Relaxed structures from a DFT study of these cases:
- tricarbonyl(trimethylenemethane)ruthenium adsorbed on a full inhibitor layer of (dimethylamino)trimethylsilane (bound by SiMe3(NMe2) + H* → SiC3H9* + C2H7N; 3.4 per nm²) on Si(100)-(2×1), with one OH and one H on each dimer, and every OH on the same side of the row
- the reaction Ru(tmm)(CO)3 → Ru(tmm)(CO)2* + CO (Ru(tmm)(CO)3 = tricarbonyl(trimethylenemethane)ruthenium) at a full inhibitor layer of (dimethylamino)trimethylsilane (bound by SiMe3(NMe2) + H* → SiC3H9* + C2H7N; 3.4 per nm²) on Si(100)-(2×1), with one OH and one H on each dimer, and every OH on the same side of the row
- the reaction Si-H* + Ru(tmm)(CO)3 → Si-Ru(CO)3(tmm·H)* (Ru(tmm)(CO)3 = tricarbonyl(trimethylenemethane)ruthenium) at a full inhibitor layer of (dimethylamino)trimethylsilane (bound by SiMe3(NMe2) + H* → SiC3H9* + C2H7N; 3.4 per nm²) on Si(100)-(2×1), with one OH and one H on each dimer, and every OH on the same side of the row
- tricarbonyl(trimethylenemethane)ruthenium adsorbed on a full inhibitor layer of (dimethylamino)trimethylsilane (bound by SiMe3(NMe2) + H* → SiC3H9* + C2H7N; 3.4 per nm²), less one molecule per cell, on Si(100)-(2×1), with one OH and one H on each dimer, and every OH on the same side of the row
- the reaction O-H* + Ru(tmm)(CO)3 → O-Ru(CO)3(tmm·H)* (Ru(tmm)(CO)3 = tricarbonyl(trimethylenemethane)ruthenium) at a full inhibitor layer of (dimethylamino)trimethylsilane (bound by SiMe3(NMe2) + H* → SiC3H9* + C2H7N; 3.4 per nm²), less one molecule per cell, on Si(100)-(2×1), with one OH and one H on each dimer, and every OH on the same side of the row
- the reaction Ru(tmm)(CO)3 → Ru(tmm)(CO)2* + CO (Ru(tmm)(CO)3 = tricarbonyl(trimethylenemethane)ruthenium) at a full inhibitor layer of (dimethylamino)trimethylsilane (bound by SiMe3(NMe2) + H* → SiC3H9* + C2H7N; 3.4 per nm²), less one molecule per cell, on Si(100)-(2×1), with one OH and one H on each dimer, and every OH on the same side of the row
- the reaction Si-H* + Ru(tmm)(CO)3 → Si-Ru(CO)3(tmm·H)* (Ru(tmm)(CO)3 = tricarbonyl(trimethylenemethane)ruthenium) at a full inhibitor layer of (dimethylamino)trimethylsilane (bound by SiMe3(NMe2) + H* → SiC3H9* + C2H7N; 3.4 per nm²), less one molecule per cell, on Si(100)-(2×1), with one OH and one H on each dimer, and every OH on the same side of the row

They can include metastable forms and reference structures, such as a clean host or a free molecule. Learned potentials proposed many of the starting structures, and made any amorphous part.

A slab (C9H48O4Si59), relaxed in r2SCAN+rVV10 with the first 32 atoms held:
120
Lattice="10.8715 0 0 0 10.8715 0 0 0 27.5" pbc="T T F"
H 0.806 0.806 6.005
H 6.239 0.804 6
H 1.912 1.912 6.005
H 7.35 1.914 6
H 3.524 3.524 6.005
H 8.957 3.522 6
H 4.63 4.63 6.005
H 10.068 4.632 6
H 0.804 6.239 6
H 6.242 6.242 6.005
H 7.348 7.348 6.005
H 1.914 7.35 6
H 3.522 8.957 6
H 8.959 8.959 6.005
H 4.632 10.068 6
H 10.066 10.066 6.005
Si 0 0 6.928
Si 5.436 0 6.928
Si 2.718 2.718 6.928
Si 8.154 2.718 6.928
Si 0 5.436 6.928
Si 5.436 5.436 6.928
Si 2.718 8.154 6.928
Si 8.154 8.154 6.928
Si 4.077 1.359 8.287
Si 9.513 1.359 8.287
Si 1.359 4.077 8.287
Si 6.795 4.077 8.287
Si 4.077 6.795 8.287
Si 9.513 6.795 8.287
Si 1.359 9.513 8.287
Si 6.795 9.513 8.287
Si 8.127 0.026 9.642
Si 5.458 2.694 9.647
Si 10.851 2.738 9.639
Si 8.179 5.411 9.649
Si 2.696 5.456 9.639
Si 0.015 8.137 9.646
Si 5.417 8.175 9.638
Si 2.74 10.852 9.651
Si 1.354 1.366 10.928
Si 4.074 4.076 10.92
Si 6.797 6.802 10.921
Si 9.501 9.522 10.926
Si 6.798 1.357 11.087
Si 9.515 4.059 11.081
Si 1.356 6.79 11.067
Si 4.096 9.514 11.076
Si 10.859 0.011 12.246
Si 2.718 2.721 12.25
Si 5.449 5.427 12.229
Si 8.141 8.167 12.252
Si 2.735 8.141 12.445
Si 8.166 2.696 12.495
Si 0.013 5.414 12.463
Si 5.458 10.86 12.495
Si 4.016 1.42 13.717
Si 6.732 4.137 13.718
Si 4.154 6.719 13.704
Si 9.444 6.841 13.681
Si 1.311 9.575 13.672
Si 9.581 1.273 13.785
Si 1.436 4.012 13.751
Si 6.878 9.447 13.794
Si 2.202 0.498 14.898
Si 4.949 3.202 14.933
Si 3.269 4.917 14.946
Si 7.643 5.954 14.906
Si 10.423 8.602 14.865
Si 0.528 2.205 14.973
Si 5.931 7.624 14.965
Si 8.72 10.31 15.029
H 8.216 3.33 16.18
H 0.005 8.161 16.214
H 4.792 10.785 16.182
H 2.494 0.155 16.316
H 5.311 2.848 16.338
H 10.547 5.547 16.309
H 7.977 5.663 16.325
O 3 5.299 16.539
O 5.558 7.867 16.547
H 2.536 8.376 16.499
O 0.258 2.512 16.56
O 8.417 10.616 16.621
H 2.805 6.225 16.71
C 8.436 3.079 17.221
C 5.091 10.581 17.213
H 8.201 2.022 17.343
C 10.668 5.218 17.344
H 6.154 10.809 17.281
C 2.914 8.433 17.525
Si 10.224 3.434 17.593
H 0.84 5.37 17.624
H 9.317 7.733 17.628
Si 4.74 8.805 17.631
H 0.412 9.697 17.681
H 4.542 0.409 17.849
H 7.751 3.662 17.841
H 7.604 7.972 17.929
H 0.159 0.538 17.988
H 10.043 5.857 17.97
H 2.358 9.234 18.015
H 2.661 7.514 18.065
Si 8.913 10.096 18.122
C 8.602 8.265 18.256
C 10.737 10.407 18.301
C 10.693 2.993 19.343
H 8.741 7.912 19.282
H 0.188 10.261 19.336
H 6.895 0.019 19.376
C 7.974 0.156 19.439
H 8.174 1.228 19.416
C 5.257 8.335 19.359
H 0.906 3.061 19.465
H 5.195 7.25 19.479
H 10.381 1.996 19.65
H 6.264 8.646 19.627
H 10.239 3.712 20.031
H 4.567 8.785 20.078
H 8.296 10.657 20.417

A slab (C16H54O7RuSi59), relaxed in r2SCAN+rVV10 with the first 32 atoms held:
137
Lattice="10.8715 0 0 0 10.8715 0 0 0 32.5" pbc="T T F"
H 0.806 0.806 6.005
H 6.239 0.804 6
H 1.912 1.912 6.005
H 7.35 1.914 6
H 3.524 3.524 6.005
H 8.957 3.522 6
H 4.63 4.63 6.005
H 10.068 4.632 6
H 0.804 6.239 6
H 6.242 6.242 6.005
H 7.348 7.348 6.005
H 1.914 7.35 6
H 3.522 8.957 6
H 8.959 8.959 6.005
H 4.632 10.068 6
H 10.066 10.066 6.005
Si 0 0 6.928
Si 5.436 0 6.928
Si 2.718 2.718 6.928
Si 8.154 2.718 6.928
Si 0 5.436 6.928
Si 5.436 5.436 6.928
Si 2.718 8.154 6.928
Si 8.154 8.154 6.928
Si 4.077 1.359 8.287
Si 9.513 1.359 8.287
Si 1.359 4.077 8.287
Si 6.795 4.077 8.287
Si 4.077 6.795 8.287
Si 9.513 6.795 8.287
Si 1.359 9.513 8.287
Si 6.795 9.513 8.287
Si 8.125 0.031 9.626
Si 5.451 2.706 9.646
Si 10.853 2.737 9.636
Si 2.695 5.459 9.635
Si 0.03 8.125 9.644
Si 5.415 8.17 9.632
Si 8.179 5.408 9.663
Si 2.738 10.851 9.665
Si 1.353 1.383 10.943
Si 4.068 4.093 10.926
Si 6.773 6.792 10.929
Si 9.507 9.524 10.886
Si 6.8 1.366 11.064
Si 9.543 4.061 11.091
Si 1.369 6.779 11.083
Si 4.086 9.482 11.082
Si 10.846 0.001 12.224
Si 8.154 8.17 12.199
Si 2.706 2.764 12.268
Si 5.401 5.451 12.272
Si 5.46 10.854 12.444
Si 8.176 2.696 12.473
Si 0.057 5.396 12.5
Si 2.752 8.095 12.494
Si 4.017 1.409 13.65
Si 9.455 6.856 13.629
Si 1.295 9.557 13.638
Si 6.74 4.144 13.679
Si 6.894 9.453 13.718
Si 9.569 1.256 13.767
Si 1.502 4.041 13.869
Si 4.124 6.669 13.858
Si 2.205 0.483 14.825
Si 7.65 5.984 14.84
Si 0.534 2.17 14.927
Si 4.997 3.136 14.876
Si 5.959 7.68 14.944
Si 10.416 8.597 14.854
Si 8.709 10.278 14.998
Si 3.352 4.841 15.265
H 5.007 0.074 15.769
H 8.129 3.228 15.836
H 10.309 5.304 15.828
H 2.661 8.544 15.899
H 2.49 0.129 16.234
H 5.469 2.649 16.2
H 8.065 5.68 16.229
H 10.82 8.167 16.224
O 0.238 2.405 16.542
O 5.69 8.097 16.525
O 8.363 10.508 16.597
C 5.072 10.808 16.85
H 8.257 1.833 16.898
C 8.361 2.918 16.857
O 3.286 5.095 16.861
C 10.581 5.124 16.871
H 0.796 5.227 16.932
H 6.038 4.675 16.98
C 2.931 8.445 16.952
H 6.107 0.142 17.128
H 2.911 7.375 17.192
H 4.427 0.682 17.314
Si 4.63 9.076 17.339
Si 10.076 3.403 17.358
H 7.608 3.352 17.511
H 10.119 5.91 17.468
H 2.169 8.957 17.54
H 5.622 6.268 17.628
H 9.099 7.66 17.736
H 0.078 0.392 17.885
C 6.053 5.302 17.866
H 0.311 9.523 17.973
H 7.099 5.471 18.145
H 7.422 7.978 18.15
Si 8.796 10.056 18.132
H 5.526 2.674 18.215
C 2.44 2.611 18.323
O 2.236 1.49 18.355
C 8.45 8.246 18.39
C 10.613 10.356 18.385
Ru 3.164 4.319 18.866
C 5.383 4.659 19.021
C 5.171 3.263 19.052
C 1.759 5.62 19.134
H 7.943 1.29 19.16
C 10.205 3.118 19.204
C 4.815 8.965 19.206
H 6.737 0.011 19.28
C 7.805 0.221 19.332
H 10.147 2.056 19.446
O 1.008 6.419 19.448
H 8.666 7.954 19.422
H 10.866 10.435 19.446
H 4.051 8.316 19.635
H 5.795 8.644 19.56
H 4.636 9.963 19.617
H 0.239 3.514 19.66
H 9.356 3.612 19.688
H 4.868 6.559 19.839
H 5.106 2.733 19.996
C 4.783 5.494 19.985
H 8.135 0.004 20.353
C 2.874 3.708 20.586
H 4.688 5.178 21.017
O 2.675 3.313 21.643

A slab (C9H48O4Si59), relaxed in r2SCAN+rVV10 with the first 32 atoms held:
120
Lattice="10.8715 0 0 0 10.8715 0 0 0 27.5" pbc="T T F"
H 0.806 0.806 6.005
H 6.239 0.804 6
H 1.912 1.912 6.005
H 7.35 1.914 6
H 3.524 3.524 6.005
H 8.957 3.522 6
H 4.63 4.63 6.005
H 10.068 4.632 6
H 0.804 6.239 6
H 6.242 6.242 6.005
H 7.348 7.348 6.005
H 1.914 7.35 6
H 3.522 8.957 6
H 8.959 8.959 6.005
H 4.632 10.068 6
H 10.066 10.066 6.005
Si 0 0 6.928
Si 5.436 0 6.928
Si 2.718 2.718 6.928
Si 8.154 2.718 6.928
Si 0 5.436 6.928
Si 5.436 5.436 6.928
Si 2.718 8.154 6.928
Si 8.154 8.154 6.928
Si 4.077 1.359 8.287
Si 9.513 1.359 8.287
Si 1.359 4.077 8.287
Si 6.795 4.077 8.287
Si 4.077 6.795 8.287
Si 9.513 6.795 8.287
Si 1.359 9.513 8.287
Si 6.795 9.513 8.287
Si 8.129 0.026 9.642
Si 5.464 2.696 9.646
Si 10.85 2.737 9.636
Si 2.697 5.459 9.638
Si 0.016 8.143 9.648
Si 5.415 8.174 9.639
Si 2.742 10.842 9.648
Si 8.17 5.413 9.652
Si 1.35 1.352 10.917
Si 4.082 4.083 10.916
Si 6.785 6.8 10.932
Si 9.506 9.528 10.932
Si 6.802 1.357 11.088
Si 9.51 4.058 11.074
Si 1.364 6.801 11.067
Si 4.093 9.506 11.082
Si 2.735 2.697 12.21
Si 8.146 8.164 12.246
Si 10.857 0.021 12.265
Si 5.426 5.44 12.258
Si 0.009 5.422 12.438
Si 8.17 2.696 12.499
Si 2.736 8.141 12.472
Si 5.46 10.855 12.487
Si 4.021 1.417 13.705
Si 1.443 3.999 13.668
Si 6.734 4.139 13.714
Si 9.452 6.842 13.676
Si 1.309 9.584 13.69
Si 9.582 1.285 13.817
Si 4.14 6.724 13.772
Si 6.883 9.444 13.778
Si 2.206 0.518 14.903
Si 4.95 3.201 14.916
Si 3.226 4.879 14.93
Si 7.654 5.951 14.9
Si 10.42 8.601 14.873
Si 0.553 2.246 14.961
Si 5.958 7.632 14.981
Si 8.711 10.301 15.032
H 8.309 3.344 16.087
H 10.854 8.15 16.224
H 2.631 8.562 16.215
H 4.847 10.84 16.234
H 2.507 0.202 16.324
H 5.292 2.843 16.325
H 7.991 5.656 16.318
O 0.39 2.695 16.544
O 2.775 5.17 16.506
H 10.545 5.682 16.515
O 5.662 7.912 16.568
O 8.382 10.586 16.622
H 2.138 4.527 16.837
C 8.494 3.033 17.119
H 8.302 1.962 17.165
C 2.925 8.351 17.246
C 5.06 10.588 17.276
H 2.755 7.288 17.422
H 6.112 10.818 17.443
C 10.552 5.284 17.532
Si 10.237 3.454 17.607
Si 4.693 8.789 17.585
H 0.417 9.752 17.582
H 7.756 3.546 17.741
H 9.343 7.745 17.748
H 4.456 0.382 17.897
H 0.168 0.591 17.885
H 2.261 8.922 17.898
H 0.627 5.57 17.997
H 7.63 8.01 18.046
H 9.759 5.79 18.087
Si 8.931 10.129 18.126
C 10.762 10.463 18.219
C 8.633 8.309 18.353
H 0.267 10.331 19.238
H 8.021 1.292 19.281
C 10.656 2.917 19.343
C 5.08 8.283 19.337
C 8.005 0.213 19.435
H 4.986 7.198 19.441
H 8.777 8.015 19.396
H 0.864 2.986 19.509
H 6.962 10.775 19.506
H 10.343 1.905 19.59
H 6.077 8.569 19.669
H 4.354 8.742 20.015
H 10.176 3.598 20.052
H 8.471 0.012 20.405

A slab (C16H54O7RuSi59), relaxed in r2SCAN+rVV10 with the first 32 atoms held:
137
Lattice="10.8715 0 0 0 10.8715 0 0 0 32.5" pbc="T T F"
H 0.806 0.806 6.005
H 6.239 0.804 6
H 1.912 1.912 6.005
H 7.35 1.914 6
H 3.524 3.524 6.005
H 8.957 3.522 6
H 4.63 4.63 6.005
H 10.068 4.632 6
H 0.804 6.239 6
H 6.242 6.242 6.005
H 7.348 7.348 6.005
H 1.914 7.35 6
H 3.522 8.957 6
H 8.959 8.959 6.005
H 4.632 10.068 6
H 10.066 10.066 6.005
Si 0 0 6.928
Si 5.436 0 6.928
Si 2.718 2.718 6.928
Si 8.154 2.718 6.928
Si 0 5.436 6.928
Si 5.436 5.436 6.928
Si 2.718 8.154 6.928
Si 8.154 8.154 6.928
Si 4.077 1.359 8.287
Si 9.513 1.359 8.287
Si 1.359 4.077 8.287
Si 6.795 4.077 8.287
Si 4.077 6.795 8.287
Si 9.513 6.795 8.287
Si 1.359 9.513 8.287
Si 6.795 9.513 8.287
Si 8.119 0.043 9.639
Si 5.467 2.704 9.647
Si 10.846 2.736 9.64
Si 2.702 5.456 9.636
Si 0.015 8.144 9.641
Si 2.755 10.826 9.638
Si 8.156 5.416 9.654
Si 5.418 8.168 9.65
Si 1.367 1.338 10.888
Si 4.098 4.096 10.923
Si 9.491 9.532 10.907
Si 6.764 6.778 10.963
Si 6.801 1.378 11.101
Si 9.478 4.051 11.072
Si 1.368 6.801 11.053
Si 4.109 9.513 11.096
Si 10.863 0.012 12.219
Si 2.775 2.665 12.173
Si 8.129 8.179 12.225
Si 5.405 5.428 12.341
Si 10.862 5.42 12.393
Si 5.468 0.016 12.508
Si 8.136 2.726 12.55
Si 2.751 8.126 12.465
Si 1.439 3.963 13.547
Si 9.447 6.856 13.622
Si 1.32 9.575 13.633
Si 4.057 1.469 13.747
Si 9.602 1.273 13.769
Si 4.11 6.732 13.847
Si 6.893 9.467 13.775
Si 6.681 4.147 13.86
Si 2.233 0.486 14.845
Si 10.452 8.582 14.821
Si 0.586 2.233 14.885
Si 3.137 4.827 14.898
Si 7.649 6.06 14.9
Si 8.773 10.281 14.987
Si 5.881 7.774 15.064
Si 4.888 3.198 15.172
H 8.718 3.283 15.501
H 2.528 0.07 16.242
O 5.976 0.419 16.231
H 8.198 5.767 16.245
H 10.854 8.15 16.189
O 0.444 2.825 16.435
O 2.423 4.973 16.398
C 8.587 2.994 16.547
H 1.749 4.286 16.527
H 8.451 1.911 16.58
H 6.284 4.953 16.649
O 5.454 8.295 16.575
O 8.575 10.573 16.592
H 10.501 5.818 16.651
C 5.643 1.335 16.843
H 2.353 8.347 16.751
H 7.667 3.454 16.886
H 4.802 5.865 16.938
H 2.659 6.693 17.257
Si 10.146 3.458 17.433
C 5.731 5.523 17.387
C 10.449 5.283 17.601
H 6.35 6.375 17.649
H 9.044 7.642 17.564
C 2.776 7.729 17.552
H 3.686 10.68 17.63
H 0.34 0.233 17.807
Si 4.472 8.371 17.918
H 0.477 9.358 17.93
C 3.094 2.125 17.989
Ru 4.9 2.658 17.99
H 0.512 5.47 18.137
H 7.429 8.155 18.054
Si 8.987 10.042 18.102
H 9.644 5.724 18.193
O 2.053 1.814 18.347
C 8.492 8.261 18.27
C 10.827 10.228 18.33
H 2.161 7.9 18.441
C 4.17 10.111 18.414
C 5.468 4.691 18.589
H 3.356 5.059 18.615
H 7.506 4.032 18.659
H 5.102 10.592 18.685
H 7.921 1.232 19.02
C 6.525 3.91 19.094
C 4.166 4.525 19.094
C 10.264 2.805 19.175
C 8.01 0.188 19.322
H 10.298 1.722 19.255
H 8.679 7.88 19.278
H 3.517 10.112 19.291
H 0.233 10.327 19.384
H 7.002 10.654 19.417
C 5.228 7.747 19.529
H 5.755 6.803 19.586
C 5.023 1.857 19.689
H 0.286 3.205 19.658
H 9.401 3.157 19.748
H 5.899 8.524 19.907
H 6.526 3.605 20.133
H 4.015 4.238 20.128
H 4.392 7.693 20.236
H 8.465 0.162 20.316
O 5.077 1.381 20.73

A slab (C16H54O7RuSi59), relaxed in r2SCAN+rVV10 with the first 32 atoms held:
137
Lattice="10.8715 0 0 0 10.8715 0 0 0 32.5" pbc="T T F"
H 0.806 0.806 6.005
H 6.239 0.804 6
H 1.912 1.912 6.005
H 7.35 1.914 6
H 3.524 3.524 6.005
H 8.957 3.522 6
H 4.63 4.63 6.005
H 10.068 4.632 6
H 0.804 6.239 6
H 6.242 6.242 6.005
H 7.348 7.348 6.005
H 1.914 7.35 6
H 3.522 8.957 6
H 8.959 8.959 6.005
H 4.632 10.068 6
H 10.066 10.066 6.005
Si 0 0 6.928
Si 5.436 0 6.928
Si 2.718 2.718 6.928
Si 8.154 2.718 6.928
Si 0 5.436 6.928
Si 5.436 5.436 6.928
Si 2.718 8.154 6.928
Si 8.154 8.154 6.928
Si 4.077 1.359 8.287
Si 9.513 1.359 8.287
Si 1.359 4.077 8.287
Si 6.795 4.077 8.287
Si 4.077 6.795 8.287
Si 9.513 6.795 8.287
Si 1.359 9.513 8.287
Si 6.795 9.513 8.287
Si 8.128 0.024 9.639
Si 5.455 2.694 9.648
Si 10.852 2.739 9.634
Si 2.693 5.46 9.638
Si 0.016 8.135 9.649
Si 5.417 8.175 9.632
Si 8.183 5.411 9.652
Si 2.741 10.852 9.655
Si 1.349 1.37 10.928
Si 4.067 4.08 10.919
Si 6.799 6.81 10.915
Si 9.5 9.521 10.926
Si 6.796 1.351 11.082
Si 9.532 4.063 11.082
Si 1.358 6.789 11.076
Si 4.093 9.5 11.076
Si 10.858 0.009 12.244
Si 5.445 5.438 12.216
Si 2.702 2.736 12.252
Si 8.14 8.169 12.256
Si 8.18 2.69 12.47
Si 0.026 5.416 12.486
Si 2.736 8.134 12.463
Si 5.46 10.839 12.485
Si 4.001 1.401 13.674
Si 6.758 4.148 13.666
Si 4.163 6.707 13.727
Si 9.448 6.851 13.686
Si 1.304 9.575 13.677
Si 9.577 1.27 13.777
Si 1.44 4.012 13.804
Si 6.876 9.435 13.806
Si 5.001 3.156 14.843
Si 2.189 0.513 14.884
Si 7.654 5.94 14.9
Si 10.418 8.613 14.881
Si 0.503 2.196 14.998
Si 3.344 4.858 14.96
Si 5.947 7.599 14.99
Si 8.717 10.315 15.035
H 4.895 10.647 15.733
H 8.187 3.186 15.925
H 10.507 5.497 16.083
H 2.624 8.201 16.101
H 5.398 2.809 16.226
H 10.85 8.198 16.245
H 2.487 0.188 16.301
H 7.987 5.637 16.314
O 0.198 2.47 16.59
O 3.255 5.179 16.623
O 5.569 7.811 16.581
O 8.434 10.626 16.623
H 3.016 6.093 16.822
C 5.073 10.565 16.808
C 8.337 3.078 17.003
H 6.13 10.778 16.979
C 10.656 5.205 17.126
C 2.85 8.421 17.149
H 4.478 0.463 17.3
H 8.101 2.042 17.252
H 0.856 5.248 17.34
Si 4.636 8.878 17.444
H 2.201 9.248 17.44
Si 10.09 3.472 17.488
H 7.614 3.727 17.501
H 9.124 7.742 17.573
H 10.154 5.938 17.759
H 2.546 7.579 17.78
H 2.844 1.968 17.866
H 5.388 2.19 17.95
H 0.161 0.434 17.989
H 7.464 8.018 18.068
H 0.361 9.55 18.061
Si 8.845 10.104 18.154
C 8.497 8.285 18.283
C 10.662 10.391 18.456
C 2.815 2.408 18.858
C 5.237 2.694 18.891
Ru 3.801 4.444 18.875
H 6.766 0.184 19.172
C 5.3 5.54 19.168
C 10.282 3.175 19.318
H 8.738 7.91 19.282
C 4.915 8.817 19.279
C 7.837 0.208 19.38
H 8.143 1.254 19.421
H 1.878 2.309 19.388
H 6.134 2.907 19.46
C 2.429 5.573 19.502
O 6.313 6.01 19.452
H 0 10.446 19.529
H 10.343 2.119 19.583
C 4.021 2.524 19.607
H 5.961 8.771 19.577
H 0.285 3.687 19.719
H 4.395 7.978 19.742
H 4.491 9.738 19.694
H 9.404 3.592 19.821
O 1.656 6.216 20.072
H 7.986 10.657 20.378
C 3.925 3.405 20.746
H 3.001 3.428 21.312
H 4.826 3.603 21.316
O 3.006 9.791 23.767
C 2.273 9.67 24.612

A slab (C15H54O6RuSi59), relaxed in r2SCAN+rVV10 with the first 32 atoms held:
135
Lattice="10.8715 0 0 0 10.8715 0 0 0 32.5" pbc="T T F"
H 0.806 0.806 6.005
H 6.239 0.804 6
H 1.912 1.912 6.005
H 7.35 1.914 6
H 3.524 3.524 6.005
H 8.957 3.522 6
H 4.63 4.63 6.005
H 10.068 4.632 6
H 0.804 6.239 6
H 6.242 6.242 6.005
H 7.348 7.348 6.005
H 1.914 7.35 6
H 3.522 8.957 6
H 8.959 8.959 6.005
H 4.632 10.068 6
H 10.066 10.066 6.005
Si 0 0 6.928
Si 5.436 0 6.928
Si 2.718 2.718 6.928
Si 8.154 2.718 6.928
Si 0 5.436 6.928
Si 5.436 5.436 6.928
Si 2.718 8.154 6.928
Si 8.154 8.154 6.928
Si 4.077 1.359 8.287
Si 9.513 1.359 8.287
Si 1.359 4.077 8.287
Si 6.795 4.077 8.287
Si 4.077 6.795 8.287
Si 9.513 6.795 8.287
Si 1.359 9.513 8.287
Si 6.795 9.513 8.287
Si 8.128 0.024 9.639
Si 5.455 2.694 9.648
Si 10.852 2.739 9.634
Si 2.693 5.46 9.638
Si 0.016 8.135 9.649
Si 5.416 8.175 9.631
Si 8.183 5.411 9.652
Si 2.741 10.852 9.655
Si 1.349 1.369 10.927
Si 4.067 4.08 10.919
Si 6.798 6.809 10.915
Si 9.5 9.521 10.926
Si 6.796 1.35 11.082
Si 9.532 4.063 11.081
Si 1.358 6.789 11.076
Si 4.093 9.5 11.075
Si 10.857 0.009 12.244
Si 5.444 5.438 12.217
Si 2.702 2.735 12.251
Si 8.139 8.169 12.256
Si 8.181 2.69 12.47
Si 0.025 5.416 12.486
Si 2.736 8.133 12.464
Si 5.46 10.838 12.484
Si 4.001 1.4 13.672
Si 6.758 4.148 13.665
Si 4.161 6.707 13.729
Si 9.447 6.85 13.685
Si 1.304 9.575 13.677
Si 9.577 1.27 13.776
Si 1.44 4.011 13.802
Si 6.875 9.433 13.806
Si 5.001 3.155 14.842
Si 2.189 0.512 14.884
Si 7.654 5.939 14.9
Si 10.417 8.612 14.88
Si 0.503 2.197 14.998
Si 3.343 4.855 14.959
Si 5.946 7.597 14.992
Si 8.716 10.315 15.032
H 4.883 10.643 15.749
H 8.188 3.184 15.928
H 10.506 5.504 16.099
H 2.625 8.203 16.098
H 5.4 2.806 16.223
H 10.85 8.196 16.242
H 2.487 0.184 16.3
H 7.988 5.636 16.314
O 0.201 2.474 16.589
O 3.249 5.171 16.622
O 5.569 7.808 16.583
O 8.431 10.628 16.619
H 2.998 6.08 16.828
C 5.067 10.559 16.823
C 8.339 3.075 17.006
H 6.125 10.772 16.987
C 10.65 5.207 17.141
C 2.847 8.416 17.148
H 4.474 0.454 17.32
H 8.102 2.039 17.255
H 0.847 5.257 17.364
H 2.198 9.241 17.444
Si 10.091 3.47 17.492
H 7.615 3.724 17.504
Si 4.633 8.868 17.451
H 9.132 7.745 17.569
H 10.137 5.931 17.776
H 2.54 7.569 17.772
H 2.846 1.965 17.875
H 5.386 2.194 17.946
H 0.152 0.446 17.989
H 0.358 9.562 18.036
H 7.468 8.014 18.057
Si 8.843 10.105 18.15
C 8.5 8.285 18.276
C 10.66 10.395 18.447
C 2.823 2.413 18.863
C 5.244 2.699 18.889
Ru 3.811 4.449 18.874
H 6.761 0.18 19.165
C 5.315 5.535 19.163
C 10.284 3.166 19.321
H 8.738 7.912 19.277
C 4.914 8.793 19.288
C 7.83 0.203 19.378
H 8.135 1.249 19.428
H 1.887 2.333 19.395
H 6.147 2.91 19.448
O 6.334 5.996 19.445
C 2.444 5.584 19.502
H 0.004 10.436 19.519
H 10.355 2.11 19.585
C 4.03 2.531 19.61
H 5.962 8.737 19.577
H 0.28 3.687 19.726
H 4.392 7.953 19.748
H 4.497 9.711 19.715
H 9.4 3.573 19.823
O 1.675 6.229 20.073
H 7.976 10.645 20.374
C 3.933 3.417 20.745
H 3.006 3.439 21.307
H 4.828 3.619 21.321
